Simulation summary

formula; space group; case; theory; remark; result
4H-SiC; P63mc; Ga on Si's site next to vanadium (V, which isn't a vacancy) on Si's site, 4H polytype, charge -1, spin 1/2, on the hexagonal site of Si and the quasi-cubic site of Si, about Cs symmetry, nucleus: C with 3 Si at 1.87 Å and 1 V at 1.97 Å, 1.97 Å from the atom with the most spin, mean of 2 alike; HSE; -; "A(¹³C) principal value (smallest in magnitude) -15.9 MHz; middle principal component of the carbon-13 HFC tensor (ordered by magnitude) -18.0 MHz; largest-magnitude principal value of the ¹³C hyperfine tensor -19.3 MHz; core-polarization contribution to the ¹³C isotropic hyperfine coupling constant 3.28 MHz"
Mo segregant at the N-terminated Rh(111)/TiN(111) coincidence interface; -; one solute atom per 1.00 nm², with TiN strained -0.4% and -0.4% to fit a 16:13 surface-cell match at 13.9° rotation; RPBE; "the same calculation in r2SCAN missed its lab check; an idealized interface, with no sites tried inside the TiN"; Rice-Wang embrittlement energy per solute atom, signed negative for embrittlers and positive for cohesion enhancers, solute ending up on the TiN fracture surface 0.78 eV